{"compound": "ZrN", "space_group": "#225", "system": "Li solute, chemical-potential range limited by precipitation of the pure elements or by vacancies forming spontaneously, without other compounds as competing phases", "method": "RPBE on r2SCAN geometries", "remark": "not checked against measurements", "equilibrium activation energy for diffusion by the interstitial mechanism, relative to its most stable site (Zr-rich limit) [eV]": 4.87, "equilibrium activation energy for diffusion by the interstitial mechanism, relative to its most stable site (N-rich limit) [eV]": 6.84}